Calculated properties

Calculations on germanium incorporated on the arsenic sublattice in AlAs (space group I-4m2, tetragonal) ((001)-oriented, in-plane biaxial strain of -1%, 1 of 27 sites doped) with PET-OMat-S (machine-learned potential) yield a substitution energy E_sub of 1.56 eV.
With DFT-PBEsol, we obtain for a neutral missing oxygen atom (next to 1 Al) in AlGaIn2O6 (space group P-6m2, hexagonal) (pure-element reservoirs, 30-atom supercell) a formation energy of 4.73 eV.
With DFT-PBE, we obtain for a neutral germanium-on-silicon antisite defect (site 1 of 2) in Si2CGe (space group Pmc21, orthorhombic) (pure-element reservoirs, 32-atom supercell) a formation energy of 0.67 eV.
With DFT-PBEsol, we obtain for CoFe7 (space group I4/mmm, tetragonal) (ε_biaxial = -2.4%, strain plane (001)) (remark: doubtful) a density of states within about 0.4 eV of the Fermi energy of 0.804 states/eV per atom.